Computed values

Q: What does PBEsol on HSE06 geometries give for a Si dangling bond (backed by three Si, a model of the Pb1 centre) (charge 0; spin moment 1 μB; 0.6 Å into the Si from the interface; nearest its centre are Si at 0.0 Å, Si at 2.3 Å and Si at 2.3 Å) in a stack of nitrided SiO₂ on (001) silicon (remark: atoms' shifts narrowly missed their lab check; one small model of the interface)?
A: The initial-state contribution to the defect-induced Si 2p binding-energy shift of an atom 0.0 Å from the defect's center is 0.17 eV, the defect-induced Si 2p core-level binding energy shift (initial-state approximation, mean of 2 atoms at 2.3 Å from the defect centre) is 0.04 eV, the initial-state contribution to the defect-induced Si 2p binding-energy shift of an atom 2.4 Å from the defect's center is 0.01 eV, the initial-state contribution to the defect-induced O 1s binding-energy shift of an atom 3.2 Å from the defect's center is -0.01 eV, the initial-state contribution to the defect-induced O 1s binding-energy shift of an atom 3.3 Å from the defect's center is 0.00 eV and the initial-state contribution to the defect-induced O 1s binding-energy shift of an atom 3.4 Å from the defect's center is 0.00 eV.